{"formula": "B4P3As", "sg": "I-42m", "case": "-1% uniaxial strain along [001]", "xc": "PBEsol", "remark": "doubtful", "static εr": 9.7}
{"formula": "Rb2UF6", "sg": "P-62m", "xc": "HISS", "magnetization M [μB per atom]": 0.22}
{"formula": "Fe2SrBaO6", "sg": "P4/mmm", "case": "sheared by +2.25% between the [001] and [100] axes", "xc": "PBEsol+DMFT", "highest long-lived on-site d-electron moment in the paramagnetic (PM) phase [μB]": 3.756, "maximum equal-time d-shell moment [μB]": 3.919}
{"formula": "Ti5Ru6W", "sg": "Cmmm", "case": "at the lattice parameters of WRu6Al5", "xc": "optB86b-vdW", "DOS within ~0.4 eV of EF [states/eV per atom]": 0.677}
{"formula": "copper silver sulfide", "sg": "Pnma", "xc": "mBEEF", "direction-averaged hole mass mh (harmonic mean) [mₑ]": 0.650}
{"formula": "Mg5CaAs4", "sg": "P-3m1", "xc": "HSE12", "calculated energy band gap [eV]": 1.89}
{"formula": "palladium diselenide", "sg": "Pnnm", "xc": "LDA", "DOS within ~0.2 eV of EF [states/eV per atom]": 0.552}
{"formula": "ZrV3Co4Ge4", "sg": "Pm", "case": "on the lattice of V3WCo4Ge4", "xc": "N12", "calculated energy band gap [eV]": 0.00}